Computed values

- wurtzite GaN (space group P6$_{3}$mc, No. 186), nitrogen interstitial next to boron substituting for gallium, charge 0, spin 1/2, about Cs symmetry, nucleus: Ga with 4 N at 1.91 to 1.95 Å, 3.64 Å from the atom with the most spin, mean of 2 alike: DD-PBE0 on HSE06 geometries quadrupole coupling eQVzz/h of ⁶⁹Ga -10.5 MHz, net spin on the atom (in its Voronoi cell) 0.001 electrons
- benzene adsorbed on bare Ru(0001), molecularly adsorbed at 0.99 per nm²: r2SCAN+rVV10 shortest bond from adsorbate C to surface Ru 2.15 Å, largest change in C-C bond length on adsorption 0.049 Å, largest change in C-H bond length on adsorption 0.011 Å
- gaseous TeF2, name: tellurium difluoride: ωB97M-V without VV10//ωB97X-D3(BJ) (remark: not checked against measurements) mean static electronic polarizability 5.70 Å³
- gaseous PH2F, name: fluorophosphine: binary-encounter-Bethe (BEB) theory on Hartree-Fock orbitals with an ωB97M-V threshold (remark: not checked against measurements) total electron-impact ionization cross section at 100 eV 4.70 Å², total electron-impact ionization cross section at 200 eV 3.84 Å², total electron-impact ionization cross section at 500 eV 2.32 Å², total electron-impact ionization cross section at 1000 eV 1.42 Å²